Simulation summary

When wurtzite GaN with Y on 16.7% of the cation sites ((0001) film at -3% biaxial strain, one quasi-random Ga40Y8N48 cell) is calculated with DFT-LDA (remark: not checked against measurements), the longitudinal sound velocity v33^D is 7.48 km s⁻¹.